Computed values

Crystal & Space group & Theory & Remark & Hole conductivity effective mass (directional harmonic mean) [m_e] \\
\hline
CH3BCl5NSi & P21/m & LDA & doubtful & 2.326 \\
Li₂TlCl₅ & I4mm, #107 & r2SCAN & doubtful & 1.292 \\